Computed values

PBE run on 4H-SiC (space group P63mc), started as P63mc finished: ΔE relative to R3m = -0.15 meV per atom